hexagonal lanthanum oxide, N_O-N_O associate, charge -1, spin 1/2, on the O site with 6 La at a mean 2.73 Å and the O site with 4 La at a mean 2.39 Å, about Cs symmetry, nucleus: La with 6 O at 2.37 to 2.86 Å and 1 N at 2.39 Å, 5.08 Å from the atom with the most spin; HSE06 (remark: this charge is never the stable one; the isotropic part lacks core polarization); smallest-magnitude principal value of the ¹³⁹La hyperfine tensor: 19.9 MHz; intermediate-magnitude principal value of the ¹³⁹La hyperfine tensor: 20.1 MHz; largest-magnitude principal value of the HFC tensor A(¹³⁹La): 25.0 MHz